| formula | space group | system | functional | result |
|---|---|---|---|---|
| Y2PtSi | Amm2 | - | r²SCAN+SOC | density of states within about 0.2 eV of the Fermi energy 0.599 states/eV per atom; average band velocity magnitude at EF 3.006 10⁵ m/s |
| Mg₂Ir₃Sb | P3̄m1 | - | HISS | density of states within about 0.2 eV of the Fermi energy 0.221 states/eV per atom |
| NbRh | - | (101) film, about 11 Å thick, with Zr for the outermost Nb | PBEsol | density of states within about 0.2 eV of the Fermi energy 0.855 states/eV per atom |
| YRh₂Ga₂ | P4/nmm | (100) facet, film thickness 8.4 Å | BLYP | density of states within about 0.2 eV of the Fermi energy 0.495 states/eV per atom |